formula, case, method, remark, result
"N substituting for O, with H added, near the a-Al2O3/a-InGaZnO4 interface", 0.2 angstroms inside the InGaZnO4 (amorphous) from interface 1, HISS, one site in one model; includes a wider rearrangement of the stack; its depth differs with its charge; the passivant doesn't stay bonded at the defect; not checked against measurements, "energy released on binding a free H atom, with the defect in charge state +5 both before and after 3.64 eV; energy released on binding a free H atom, with the defect in charge state +4 both before and after 2.72 eV"
an O vacancy with added H near the interface of amorphous SiO2 on amorphous InGaZnO4, 1.5 Å into the amorphous SiO2 from interface 2, HSE06, one site in one model; includes a wider rearrangement of the stack; an unsure charge correction; the passivant doesn't stay bonded at the defect; not checked against measurements, "dissociation energy for release of a free H atom, EF = E_VBM of a-InGaZnO4 5.65 eV; detachment energy of hydrogen as a free atom when the Fermi level lies at midgap of amorphous InGaZnO4 4.34 eV; E_bind of H (isolated-atom reference, positive = stable against loss of the atom), EF at the amorphous InGaZnO4 CBM 3.03 eV"